Computed values

Within DFT (r2SCAN), monoclinic Ge₈SSe₄Te₃ in No. 6 (remark: doubtful: it includes the strain energy of another functional's geometry) is found to have a formation energy per atom of -0.10 eV/atom.